First-principles data

Calculations on the reaction O-H* + Ru(EtCp)2 → O-Ru(EtCp)* + EtCpH (Ru(EtCp)2 = bis(ethylcyclopentadienyl)ruthenium) on OH-terminated amorphous InGaZnO<sub>4</sub> (6.9 OH nm⁻²) (1.16 nm² cell, gas at 10 Pa) with transition-state theory on rev-vdW-DF2//r²SCAN+rVV10 (remark: not checked against measurements; one patch of a glass that a learned potential made; the slab has a lower form) yield a Arrhenius activation energy of desorption of the gaseous product (250 °C) of 1.54 eV and a log10 of the rate constant of desorption of the gaseous product in s⁻¹ (250 °C) of 4.5. With transition-state theory on RPBE//r²SCAN+rVV10, we obtain for the reaction O-H* + O-AlMeCl* → (O)2AlCl* + CH4 (later ligand exchange; following O-H* + AlMe2Cl → O-AlMeCl* + CH4; the grafted Al is bonded to one O and one OH of the surface) on amorphous SiO<sub>2</sub> with a surface OH concentration of 4.1 per nm² (1.45 nm² cell) (remark: r2SCAN+rVV10 missed its lab check on barriers; one patch of a glass that a learned potential made) a log10 of the rate constant of crossing the barrier in s⁻¹ (100 °C) of -3.3, a log10 of the rate constant of crossing the barrier in s⁻¹ (200 °C) of 0.1, a log10 of the rate constant of crossing the barrier in s⁻¹ (300 °C) of 2.4 and a log10 of the rate constant of crossing the barrier in s⁻¹ (400 °C) of 4.0. With rev-vdW-DF2, we obtain for an adlayer of Cp on Mo(110) (1.75 nm² cell) (remark: a forced packing, past saturation) a work function (4.6 per nm²) of 3.91 eV and a mean Bader charge per adsorbate (4.6 per nm²) of -0.89 e. With transition-state theory on HSE06-D3(BJ)//r²SCAN+rVV10, we obtain for the reaction O-H* + Hf(NMe2)4 → O-Hf(NMe2)3* + HNMe2 (Hf(NMe2)4 = tetrakis(dimethylamido)hafnium) at a full inhibitor layer of methanesulfonic acid (bound by MeSO3H + OH* → CH3SO3* + H2O; 4.2 per nm²) on OH-terminated amorphous HfO<sub>2</sub> (6.7 OH nm⁻²) (1.19 nm² cell, gas at 10 Pa) (remark: not checked against measurements; a surface atom is drawn up, over an unknown barrier; from a constrained structure, not a true saddle; one patch of a glass that a learned potential made; the top may be a constrained point on the way into the layer; with estimated vibrations) a Arrhenius activation energy of the reaction from the adsorbed state (250 °C) of 1.23 eV, a log10 of the rate constant of the reaction from the adsorbed state in s⁻¹ (250 °C) of 1.3 and a log10 of the reaction probability per collision (250 °C) of -16.3. With r²SCAN+rVV10, we obtain for the reaction Si2H6 → SiH3* + SiH3* (dissociative adsorption) on Ru(0001) surface, no adsorbates or surface termination groups (1.01 nm² cell) (remark: not checked against measurements; other bonds change too) a reaction energy (from the separated reactants to the product) of -5.98 eV. Calculations on the etch step (*Ge)2(*GeCl)SiCl + Cl2(g) → (*Ge)2SiCl2 + *GeCl2 (Cl2 breaking the Si-Ge dimer bond; Ge in place of three of the site's Si neighbours) on (2×1)-reconstructed Si(100) carrying one Cl on every dimer atom (1.18 nm² cell) with r²SCAN+rVV10 (remark: not checked against measurements) yield an adsorption energy before reaction (negative if bound) of -0.18 eV, a reaction energy (from the separated reactants to the product) of -1.40 eV and a reaction energy (from the separated reactants to the product, at the best site found) of -1.47 eV. Calculations on the dissociation of adsorbed HF into adsorbed F and H on N/Ti-terminated TiN(100) with rev-vdW-DF2 (remark: this method missed its lab check; no saddle, as the path falls straight to the products; a reactant or product has no intact minimum) yield an energy of the proposed path's top relative to the gas-phase reactant of -0.57 eV. With ωB97M-V//r²SCAN+rVV10, we obtain for the reaction O-H* + MoO2Br2 → O-MoO2Br* + HBr at a full inhibitor layer of (dimethylamino)trimethylsilane (bound by SiMe3(NMe2) + H* → SiC3H9* + C2H7N; 2.7 per nm²), less one molecule per cell, on amorphous Al2O3 with 7.2 OH per nm² (1.11 nm² cell) (remark: not checked against measurements; one patch of a glass that a learned potential made; the slab has a lower form) a transition-state energy (relative to the separated reactants) of -0.68 eV, an activation barrier (from the adsorbed state) of 0.75 eV, a shift of the transition-state energy by the inhibitor (inhibited less uninhibited surface, each at its best site) of 0.25 eV, a reaction energy (from the separated reactants to the adsorbed products) of -0.99 eV and a reaction energy (from the separated reactants to the separated products) of -0.55 eV. Calculations on the gas-phase dissociation TeCl(SMe)⁺ → Te(SMe)⁺ + Cl with ωB97M-V//ωB97X-D3(BJ) (remark: not checked against measurements; a ground state's spin is unsure) yield a dissociation energy at 0 K of 2.48 eV. Calculations on the band of the rock of CH3 bonded to C (the 2nd highest in wavenumber of 3 such; 3 modes per cell) at the reacting site after the step O-H* + Hf(NEtMe)4 → O-Hf(NEtMe)3* + HNEtMe on Ge(100)-(2×1) with coadsorbed OH and H (one pair per dimer, all OH along one edge of the dimer row) (1.3 nm² cell) with r²SCAN+rVV10 (remark: the product may have lower forms) yield a share of the named motion in the band of 26 %.